DFT results

- AlGa₃P₄ (I-42m, tetragonal), Ge dopant on a Ga site (Ge_Ga) (site 2 of 2), on 1 of 15 sublattice sites: WC (remark: doubtful: it includes the strain energy of another functional's geometry) substitutional energy 1.6 eV
- MnCu₂AgSe₄ (I-42m, tetragonal): SevenNet-0 (machine-learned potential) polycrystalline shear modulus in the Voigt-Reuss-Hill approximation 13.38 GPa, E_VRH 36.93 GPa, elastic tensor component C11 67.12 GPa, elastic tensor component C12 50.13 GPa, elastic tensor component C13 44.65 GPa, elastic tensor component C33 55.13 GPa